Calculated properties

| Compound | Space group | Functional | net spin moment [μ_B/atom] |
|---|---|---|---|
| tetragonal Y2RhTl8 | P4/mmm, no. 123 | r2SCAN | 0.00 |